Computed values

compound; system; theory; result
Sn 5-mer on monolayer hexagonal BN; lowest-energy 3D or upright configuration; r2SCAN+rVV10; "shortest Sn-Sn distance in the cluster 2.81 angstrom; d_min to surface N 3.46 angstrom; Σq_Bader over the cluster atoms 0.05 e; net Hirshfeld spin moment of the cluster 0.0 μB; adhesion energy of the cluster to the support, without cluster relaxation energy (positive = attractive) 0.56 eV"
Sn_6 cluster on Ru(0001) fully covered with H occupying the fcc hollow sites; most stable flat-lying geometry; r2SCAN+rVV10; "shortest Sn-Sn distance in the cluster 3.05 angstrom; d_min to surface H 2.06 angstrom; Σq_Bader over the cluster atoms 2.20 e; net Hirshfeld spin moment of the cluster 0.0 μB; adhesion energy of the cluster to the support, without cluster relaxation energy (positive = attractive) 7.39 eV"